First-principles data

| Crystal | Symmetry | Case | Functional | Result |
|---|---|---|---|---|
| CoFeNiTa | No. 47 | - | DFT (r2SCAN) | average net Bader charge per Ta atom 1.20 e; average net Bader charge per Fe atom -0.11 e; average net Bader charge per Co atom -0.48 e; average net Bader charge per Ni atom -0.60 e |
| Ag3Sn | I4/mmm | 119Sn Mössbauer spectrum | DFT (r2SCAN) | Sn Mössbauer shift δ (w.r.t. CaSnO3 or SnO2) 2.11 mm/s; Mössbauer quadrupole splitting of tin -0.02 mm/s |